Simulation summary

Ag₃Al₅ intermetallic in Cm, +2% biaxial strain in the (001) plane, other dimensions held by r2SCAN -> mean density of states in a window of roughly ±0.2 eV centred on EF 0.264 states/eV per atom, E(ε) − E(0) 9.039 meV per atom, ⟨σ∥⟩ (tension positive) 4.184 GPa
Co₄PdCu intermetallic in P-6 by HSE06 -> mean density of states in a window of roughly ±0.2 eV centred on EF 0.363 states/eV per atom, degree of spin polarisation around EF -36.80 %, maximum local spin moment 2.182 Bohr magnetons
Hf2MoCd in P4/mmm by HSE06 -> mean density of states in a window of roughly ±0.2 eV centred on EF 0.472 states/eV per atom, average band velocity magnitude at EF 5.097 10⁵ m/s
Ti₅WRu₄ intermetallic in P4/mmm, at 8 GPa by WC -> mean density of states in a window of roughly ±0.2 eV centred on EF 0.466 states/eV per atom
Cd₂Sn₂Se₃Te in P4mm by LDA -> mean density of states in a window of roughly ±0.2 eV centred on EF 0.167 states/eV per atom
BaCdIn in C2/m by PBEsol -> mean density of states in a window of roughly ±0.2 eV centred on EF 0.734 states/eV per atom
Fe₆GaTl intermetallic in P4/mmm by HSE06 (remark: doubtful: it relaxed to a cell whose proportions differ from the given one's by over 8%) -> mean density of states in a window of roughly ±0.2 eV centred on EF 0.334 states/eV per atom, degree of spin polarisation around EF -31.32 %, shear modulus (VRH average) 42.53 GPa, Young's modulus (Voigt–Reuss–Hill average) 113.3 GPa, elastic stiffness constant C11 158.8 GPa, elastic stiffness constant C12 72.61 GPa
Ta₃W₅ intermetallic in R32 by HSE06 -> mean density of states in a window of roughly ±0.2 eV centred on EF 0.526 states/eV per atom